DFT (PBEsol) gives Al₄P₂AsSb in #25 a computed band gap of 0.4 eV.
SCAN gives Zr₄SiSn in #97 a computed band gap of 0.0 eV.
RS-DDH gives Cd₃S₂Te in #119 a computed band gap of 1.3 eV.
r2SCAN+SOC predicts that Ti₂MoAlN₂ in #44 has a computed band gap of 0.0 eV.
When unstrained CdSe (hexagonal, P63mc) is measured, the band gap is 1.8 eV. WC predicts that wurtzite CdSe (ε_biax = -1.5% in the (0001) plane, all other strains zero) has a computed band gap of 0.5 eV.
r2SCAN+rVV10 predicts that Zn3CdHg2Se4Te2 in Cm has a computed band gap of 0.0 eV.
optB88-vdW predicts that Na₂MgZnAs₂ in #115 has a computed band gap of 0.2 eV.
HSE06 hybrid DFT gives Ni2Te in Cmcm (+1.5% biaxial strain in the (010) plane) a computed band gap of 0.0 eV.
DFT-LDA gives ZrPdAuAl in #44 a computed band gap of 0.0 eV.
HSE06 hybrid DFT gives Ca₂BiBr in #166 (+1% [0001] uniaxial strain) a computed band gap of 1.1 eV.
r2SCAN meta-GGA gives BaSrAuAs in #216 a computed band gap of 0.8 eV.
optB88-vdW predicts that NbWTi₂Si₄ in #25 has a computed band gap of 0.0 eV.